DFT results

TiMoSe4 (Cm), sheet, 3 layers / r2SCAN+D3(BJ) / average DOS within approximately ±0.2 eV of the Fermi level 0.522 states/eV per atom
rhombohedral Y2Pt6Si(0001) (R-3m), 5.8 Å film / hybrid DFT (HSE06) / average DOS within approximately ±0.2 eV of the Fermi level 0.470 states/eV per atom